{"compound": "a-Ga-Zn-O (cation ratio Ga:Zn = 5:1)", "system": "O atom (bonded to 3 Ga; 2.52 Å from the defect) at an O vacancy with two H 2.7 and 4.2 Å away (charge +2; as one H on metal and a hydroxyl; the missing O was bonded to 3 Ga; the metals nearest to the vacant site are Ga at 2.0 Å, Ga at 2.1 Å, Ga at 2.4 Å, Ga at 2.8 Å and Ga at 3.4 Å)", "method": "r2SCAN meta-GGA", "remark": "such values missed their lab check; a learned potential made the glass", "¹⁷O C_Q [MHz]": 3.80, "electric-field-gradient (EFG) asymmetry η": 0.44}
{"compound": "amorphous oxide with a metal composition of In:Ga:Zn = 2:3:1", "system": "O atom (bonded to 2 In and 1 Zn; 2.97 Å from the defect) at an O vacancy (charge 0; the missing O was bonded to 2 Ga and 1 Zn; nearest metals Ga at 0.9 Å, Ga at 2.0 Å, Zn at 2.2 Å, Zn at 2.9 Å and Ga at 3.2 Å)", "method": "r2SCAN meta-GGA", "remark": "such values missed their lab check; a learned potential made the glass; includes a lasting rearrangement of the glass", "¹⁷O C_Q [MHz]": 5.94, "electric-field-gradient (EFG) asymmetry η": 0.43}
{"compound": "a-In-Ga-O (cation ratio In:Ga = 3:1)", "system": "O atom (bonded to 3 In at 2.07 to 2.14 Å) (the lower in coupling of 2 such), melt-quench model no. 5, without defects", "method": "HSE06 on r²SCAN geometries", "remark": "such values missed their lab check; a learned potential made the glass", "¹⁷O C_Q [MHz]": 3.26}
{"compound": "amorphous oxide with a metal composition of In:Ga:Zn = 5:1:6", "system": "O atom (bonded to 4 In; 3.52 Å from the defect) at interstitial H (charge -1; as H on metal; nearest metals Zn at 1.6 Å, In at 2.6 Å, Zn at 2.7 Å, Ga at 3.1 Å and Zn at 3.1 Å)", "method": "LAK on r²SCAN geometries", "remark": "such values missed their lab check; a learned potential made the glass; usually not the lowest form at this charge; includes a lasting rearrangement of the glass", "¹⁷O C_Q [MHz]": -2.81}
{"compound": "a-In-Zn-O (cation ratio In:Zn = 1:2)", "system": "O atom (bonded to 3 In and 1 Zn; 3.69 Å from the defect) at interstitial H (charge -1; as a hydroxyl; nearest metals Zn at 2.2 Å, Zn at 2.5 Å, Zn at 2.6 Å, In at 2.8 Å and In at 2.9 Å)", "method": "HSE06 on r²SCAN geometries", "remark": "such values missed their lab check; a learned potential made the glass; it may ionize in a larger cell; metals trap two of the electrons, and in HSE06 such forms are almost never as stable as charge +1", "¹⁷O C_Q [MHz]": 3.80}
{"compound": "amorphous oxide with a metal composition of In:Ga:Zn = 1:2:1", "system": "O atom (bonded to 2 In and 2 Zn at 2.00 to 2.30 Å), melt-quench model no. 6, without defects", "method": "HSE06 on r²SCAN geometries", "remark": "such values missed their lab check; a learned potential made the glass", "¹⁷O C_Q [MHz]": 1.77}
{"compound": "a-In-Zn-O (cation ratio In:Zn = 1:5)", "system": "O atom (bonded to 4 Zn; 3.86 Å from the defect) at an O vacancy holding two H (charge +2; as one H on metal and a hydroxyl; the missing O was bonded to 4 Zn; nearest metals Zn at 1.7 Å, Zn at 2.0 Å, Zn at 2.2 Å, Zn at 2.6 Å and In at 3.1 Å)", "method": "HSE06 on r²SCAN geometries", "remark": "such values missed their lab check; a learned potential made the glass; includes a lasting rearrangement of the glass; the sign means little, as η is near 1", "¹⁷O C_Q [MHz]": -2.17}
{"compound": "a-InGaZnO₄ (cooling rate 3 K/ps)", "system": "O atom (bonded to 2 In and 2 Zn at 1.96 to 2.20 Å), melt-quench model no. 6, without defects", "method": "HSE06 on r²SCAN geometries", "remark": "such values missed their lab check; a learned potential made the glass", "¹⁷O C_Q [MHz]": 3.65}
{"compound": "a-Ga-Zn-O (cation ratio Ga:Zn = 1:2)", "system": "O atom (bonded to 2 Ga and 1 Zn; 3.97 Å from the defect) at an O vacancy (charge 0; the missing O was bonded to 1 Ga and 2 Zn; nearest metals Ga at 1.5 Å, Zn at 1.5 Å, Zn at 2.1 Å, Ga at 3.2 Å and Zn at 3.4 Å)", "method": "HSE06 on r²SCAN geometries", "remark": "such values missed their lab check; a learned potential made the glass", "¹⁷O C_Q [MHz]": 5.19}
{"compound": "a-In-Ga-O (cation ratio In:Ga = 2:1)", "system": "O atom (bonded to 2 In and 2 Ga; 3.51 Å from the defect) at an O vacancy (charge 0; the missing O was bonded to 4 In; nearest metals In at 1.8 Å, In at 1.9 Å, In at 2.4 Å, In at 2.5 Å and Ga at 3.5 Å)", "method": "LAK on r²SCAN geometries", "remark": "such values missed their lab check; a learned potential made the glass; the sign means little, as η is near 1", "¹⁷O C_Q [MHz]": -2.85}
{"compound": "amorphous In-Zn oxide (In:Zn = 1:3)", "system": "O atom (bonded to 1 In and 3 Zn; 3.41 Å from the defect) at interstitial H (charge -1; as H on metal; nearest metals Zn at 1.6 Å, Zn at 1.9 Å, In at 2.2 Å, Zn at 3.0 Å and Zn at 3.1 Å)", "method": "r2SCAN meta-GGA", "remark": "such values missed their lab check; a learned potential made the glass; usually not the lowest form at this charge; the sign means little, as η is near 1", "¹⁷O C_Q [MHz]": 1.75, "electric-field-gradient (EFG) asymmetry η": 0.96}
{"compound": "a-Ga-Zn-O (cation ratio Ga:Zn = 2:1)", "system": "O atom (bonded to 2 Ga and 1 Zn; to 2 Ga and 2 Zn without the defect; 2.90 Å from the defect) at an O vacancy (charge 0; the missing O was bonded to 3 Ga; nearest metals Ga at 1.6 Å, Ga at 1.7 Å, Zn at 3.4 Å, Zn at 3.4 Å and Ga at 3.5 Å)", "method": "LAK on r²SCAN geometries", "remark": "such values missed their lab check; a learned potential made the glass; includes a lasting rearrangement of the glass", "¹⁷O C_Q [MHz]": 3.88}
{"compound": "a-In-Ga-O (cation ratio In:Ga = 1:2)", "system": "O atom (bonded to 3 Ga; 2.58 Å from the defect) at an O vacancy (charge +2; the missing O was bonded to 1 In and 2 Ga; nearest metals In at 2.1 Å, Ga at 2.2 Å, Ga at 2.4 Å, Ga at 3.0 Å and Ga at 3.7 Å)", "method": "HSE06 on r²SCAN geometries", "remark": "such values missed their lab check; a learned potential made the glass; includes a lasting rearrangement of the glass", "¹⁷O C_Q [MHz]": 6.10}
{"compound": "amorphous oxide with a metal composition of In:Ga:Zn = 3:2:1", "system": "O atom (bonded to 2 In, 1 Ga and 1 Zn; 2.59 Å from the defect) at interstitial H (charge -1; as a hydroxyl; nearest metals Ga at 2.6 Å, In at 2.7 Å, In at 2.8 Å, In at 3.0 Å and In at 3.4 Å)", "method": "r2SCAN meta-GGA", "remark": "such values missed their lab check; a learned potential made the glass; it may ionize in a larger cell; metals trap two of the electrons, and in HSE06 such forms are almost never as stable as charge +1", "¹⁷O C_Q [MHz]": -2.63, "electric-field-gradient (EFG) asymmetry η": 0.59}
{"compound": "amorphous oxide with a metal composition of In:Ga:Zn = 1:1:4", "system": "O atom (bonded to 4 Zn; 2.72 Å from the defect) at interstitial H (charge -1; as a hydroxyl; nearest metals Zn at 2.5 Å, Zn at 2.5 Å, In at 2.7 Å, Zn at 2.7 Å and Zn at 2.8 Å)", "method": "r2SCAN meta-GGA", "remark": "such values missed their lab check; a learned potential made the glass; metals trap two of the electrons, and in HSE06 such forms are almost never as stable as charge +1; includes a lasting rearrangement of the glass", "¹⁷O C_Q [MHz]": -2.11, "electric-field-gradient (EFG) asymmetry η": 0.67}
{"compound": "amorphous Ga2O3", "system": "O atom (bonded to 3 Ga; 2.67 Å from the defect) (the higher in coupling of 2 such) at an O vacancy holding two H (charge 0; as two H on metals; the missing O was bonded to 3 Ga; nearest metals Ga at 1.8 Å, Ga at 1.9 Å, Ga at 2.0 Å, Ga at 2.8 Å and Ga at 3.2 Å)", "method": "r2SCAN meta-GGA", "remark": "such values missed their lab check; a learned potential made the glass", "¹⁷O C_Q [MHz]": 7.26, "electric-field-gradient (EFG) asymmetry η": 0.44}